Within r2SCAN, interstitial F at the asymmetric 52.2° grain boundary (3 -4 0)/(2 -11 10) (Σ75) in fcc Cu (site ranked 57 of 62 from the most stable by a learned potential, 1.04 solute atoms per nm²) (remark: it moved off that site as it relaxed) is found to have a shortest F-Cu distance of 2.04 Å, a Bader charge of the F solute of -0.76 e and a Voronoi volume of the F solute of 11.6 Å³.